Calculated properties

r²SCAN with semicore states gives an O atom (bonded to 1 In, 1 Ga and 1 Zn at 1.82 to 2.09 Å) in amorphous InGaZnO4 with a low mass density of 5.53 g cm⁻³ (pristine, quenched model 5) (remark: such values missed their lab check; a learned potential made the glass) a C_Q (e²qQ/h) of ¹⁷O of 4.17 MHz.